Crystal & Symmetry & Case & Method & Result \\
\hline
Sn2GeSi & C222 & - & DFT (PBEsol) & volume 21.8 Å³ per atom \\
MnZnS2 & Cm & - & hybrid DFT (HSE06) & calculated band gap 3.01 eV \\
MoTe2 & - & sheet, +2% uniaxial strain in its plane, at right angles to a shortest lattice vector & DFT (PBE) & transverse strain in the plane -1.342 % \\
InAlSb2 & R3m, #160 & +4.5% [11-20]/[0001] shear strain & PBE+D3 & calculated band gap 0.24 eV \\